formula & space group & theory & result \\
\hline
LaGaGe & Cc & r2SCAN & ⟨q$_{Bader}$⟩(La) 1.43 e; ⟨q$_{Bader}$⟩(Ga) -0.41 e; ⟨q$_{Bader}$⟩(Ge) -1.01 e \\
C$_{12}$H$_{21}$NO & P2$_{1}$, No. 4 & r2SCAN + SOC & valence-band spin splitting Δ$_{v}$ 0.00 meV; conduction-band spin splitting 0.00 meV \\